Crystal, Case, Functional, Remark, Result
gaseous PH(OMe), name: hydrido(methoxo)phosphorus, G0W0@ωB97X-D3(BJ)//ωB97X-D3(BJ), not checked against measurements, "binding energy of occupied level 1 (counted from the highest, with levels of like energy grouped) 8.3 eV; binding energy of occupied level 2 (counted from the highest, with levels of like energy grouped) 10.4 eV; binding energy of occupied level 3 (counted from the highest, with levels of like energy grouped) 10.9 eV; binding energy of occupied level 4 (counted from the highest, with levels of like energy grouped) 11.8 eV; binding energy of occupied level 5 (counted from the highest, with levels of like energy grouped) 12.6 eV; binding energy of occupied level 6 (counted from the highest, with levels of like energy grouped) 13.3 eV"
gaseous cyclopentanone, -, G0W0@ωB97X-D3(BJ)//ωB97X-D3(BJ), -, "binding energy of occupied level 1 (counted from the highest, with levels of like energy grouped) 9.6 eV; binding energy of occupied level 2 (counted from the highest, with levels of like energy grouped) 12.3 eV; binding energy of occupied level 3 (counted from the highest, with levels of like energy grouped) 12.4 eV; binding energy of occupied level 4 (counted from the highest, with levels of like energy grouped) 12.6 eV; binding energy of occupied level 5 (counted from the highest, with levels of like energy grouped) 12.9 eV; binding energy of occupied level 6 (counted from the highest, with levels of like energy grouped) 13.9 eV"
gaseous ZrF3Cl, name: chlorotrifluorozirconium, G0W0@ωB97X-D3(BJ)//ωB97X-D3(BJ), not checked against measurements, "binding energy of occupied level 1 (counted from the highest, with levels of like energy grouped) 12.7 eV; binding energy of occupied level 2 (counted from the highest, with levels of like energy grouped) 13.6 eV; binding energy of occupied level 3 (counted from the highest, with levels of like energy grouped) 15.4 eV; binding energy of occupied level 4 (counted from the highest, with levels of like energy grouped) 16.2 eV; binding energy of occupied level 5 (counted from the highest, with levels of like energy grouped) 16.6 eV; binding energy of occupied level 6 (counted from the highest, with levels of like energy grouped) 25.0 eV"
gaseous B(vinyl)3, name: trivinylborane, G0W0@ωB97X-D3(BJ)//ωB97X-D3(BJ), -, "binding energy of occupied level 1 (counted from the highest, with levels of like energy grouped) 10.0 eV; binding energy of occupied level 2 (counted from the highest, with levels of like energy grouped) 11.2 eV; binding energy of occupied level 3 (counted from the highest, with levels of like energy grouped) 11.2 eV; binding energy of occupied level 4 (counted from the highest, with levels of like energy grouped) 13.5 eV; binding energy of occupied level 5 (counted from the highest, with levels of like energy grouped) 13.8 eV; binding energy of occupied level 6 (counted from the highest, with levels of like energy grouped) 14.5 eV"
gaseous YS, name: yttrium monosulfide, G0W0@ωB97X-D3(BJ)//ωB97X-D3(BJ), not checked against measurements, "binding energy of occupied level 1 (counted from the highest, with levels of like energy grouped) 6.6 eV; binding energy of occupied level 2 (counted from the highest, with levels of like energy grouped) 8.4 eV; binding energy of occupied level 3 (counted from the highest, with levels of like energy grouped) 8.7 eV; binding energy of occupied level 4 (counted from the highest, with levels of like energy grouped) 18.2 eV; binding energy of occupied level 5 (counted from the highest, with levels of like energy grouped) 32.5 eV; binding energy of occupied level 6 (counted from the highest, with levels of like energy grouped) 33.1 eV"
gaseous GaMe(OMe), name: methoxo(methyl)gallium, G0W0@ωB97X-D3(BJ)//ωB97X-D3(BJ), not checked against measurements, "binding energy of occupied level 1 (counted from the highest, with levels of like energy grouped) 7.7 eV; binding energy of occupied level 2 (counted from the highest, with levels of like energy grouped) 10.2 eV; binding energy of occupied level 3 (counted from the highest, with levels of like energy grouped) 10.8 eV; binding energy of occupied level 4 (counted from the highest, with levels of like energy grouped) 11.6 eV; binding energy of occupied level 5 (counted from the highest, with levels of like energy grouped) 12.4 eV; binding energy of occupied level 6 (counted from the highest, with levels of like energy grouped) 14.2 eV"
gaseous WOCl4(OMe2), name: tetrachloro(dimethyl ether)oxotungsten, G0W0@ωB97X-D3(BJ)//ωB97X-D3(BJ), not checked against measurements, "binding energy of occupied level 1 (counted from the highest, with levels of like energy grouped) 10.7 eV; binding energy of occupied level 2 (counted from the highest, with levels of like energy grouped) 11.3 eV; binding energy of occupied level 3 (counted from the highest, with levels of like energy grouped) 11.5 eV; binding energy of occupied level 4 (counted from the highest, with levels of like energy grouped) 11.5 eV; binding energy of occupied level 5 (counted from the highest, with levels of like energy grouped) 11.8 eV; binding energy of occupied level 6 (counted from the highest, with levels of like energy grouped) 12.1 eV"
gaseous BH(OMe)2, name: dimethoxyborane, G0W0@ωB97X-D3(BJ)//ωB97X-D3(BJ), -, "binding energy of occupied level 1 (counted from the highest, with levels of like energy grouped) 11.1 eV; binding energy of occupied level 2 (counted from the highest, with levels of like energy grouped) 11.8 eV; binding energy of occupied level 3 (counted from the highest, with levels of like energy grouped) 12.3 eV; binding energy of occupied level 4 (counted from the highest, with levels of like energy grouped) 12.4 eV; binding energy of occupied level 5 (counted from the highest, with levels of like energy grouped) 13.7 eV; binding energy of occupied level 6 (counted from the highest, with levels of like energy grouped) 15.2 eV"
gaseous TiCl2(OtBu), name: (tert-butoxo)dichlorotitanium, G0W0@ωB97X-D3(BJ)//ωB97X-D3(BJ), not checked against measurements, "binding energy of occupied level 1 (counted from the highest, with levels of like energy grouped) 8.6 eV; binding energy of occupied level 2 (counted from the highest, with levels of like energy grouped) 11.0 eV; binding energy of occupied level 3 (counted from the highest, with levels of like energy grouped) 11.4 eV; binding energy of occupied level 4 (counted from the highest, with levels of like energy grouped) 11.7 eV; binding energy of occupied level 5 (counted from the highest, with levels of like energy grouped) 11.8 eV; binding energy of occupied level 6 (counted from the highest, with levels of like energy grouped) 11.9 eV"
gaseous Ru(CO)(CNMe), name: carbonyl(methyl isocyanide)ruthenium, G0W0@ωB97X-D3(BJ)//ωB97X-D3(BJ), not checked against measurements; a ground state's spin is unsure, "binding energy of occupied level 1 (counted from the highest, with levels of like energy grouped) 6.4 eV; binding energy of occupied level 2 (counted from the highest, with levels of like energy grouped) 7.5 eV; binding energy of occupied level 3 (counted from the highest, with levels of like energy grouped) 7.8 eV; binding energy of occupied level 4 (counted from the highest, with levels of like energy grouped) 8.6 eV; binding energy of occupied level 5 (counted from the highest, with levels of like energy grouped) 12.2 eV; binding energy of occupied level 6 (counted from the highest, with levels of like energy grouped) 14.0 eV"
gaseous SiMe2Ph, name: dimethyl(phenyl)silicon, G0W0@ωB97X-D3(BJ)//ωB97X-D3(BJ), not checked against measurements, "binding energy of occupied level 1 (counted from the highest, with levels of like energy grouped) 7.2 eV; binding energy of occupied level 2 (counted from the highest, with levels of like energy grouped) 9.2 eV; binding energy of occupied level 3 (counted from the highest, with levels of like energy grouped) 9.5 eV; binding energy of occupied level 4 (counted from the highest, with levels of like energy grouped) 10.7 eV; binding energy of occupied level 5 (counted from the highest, with levels of like energy grouped) 11.1 eV; binding energy of occupied level 6 (counted from the highest, with levels of like energy grouped) 12.2 eV"
gaseous AlH2(OEt), name: ethoxodihydridoaluminium, G0W0@ωB97X-D3(BJ)//ωB97X-D3(BJ), -, "binding energy of occupied level 1 (counted from the highest, with levels of like energy grouped) 10.8 eV"